| Compound | Space group | System | Theory | Remark | Surface energy [J/m²] |
|---|---|---|---|---|---|
| Sr2GeN2 | Cmce | (110) slab, 7.3 Å thick film | rev-vdW-DF2 | doubtful: it includes the strain energy of another functional's geometry | 0.92 |